DFT results

compound; system; theory; offset ΔQ of the potential energy curve minima for charge states +1 and 0 [amu^½ Å]; maximum ionic displacement between the +1 and 0 charge states [Å]
β-trisilicon tetranitride; vacancy–Ge complex (V(N)–Ge(Si)), 3-coordinate N site, mean N–Si bond length 1.74 Å, spin-only moments 0 μB (charge +1) and 1 μB (charge 0), charge 0 in a higher-lying local minimum; DFT-HSE06; 2.04; 0.16